Computed values

| compound | symmetry | method | atomic volume [Å³/atom] |
|---|---|---|---|
| Pr3ErO6 | #148 | DFT-r2SCAN | 16.9 |